Simulation summary

Ba₃AlO (Pm3̄m, #221) (at the lattice parameters of Ca₃AlO) was studied in TM, where its DOS within ~0.2 eV of E_F equals 0.766 states/eV per atom.